Calculated properties

## Ca$_{4}$ClF$_{7}$ in P$\bar{4}$3m, #215
DFT-PBEsol results
remark: doubtful: the cell and its end members may not have kept one structure
mixing energy relative to CaF$_{2}$ and CaCl$_{2}$ in the Fm$\bar{3}$m structure: 98.47 meV atom⁻¹